With r2SCAN+U, we obtain for UCaNa2Cl8 in P2/m a me* of 24.00 m_e.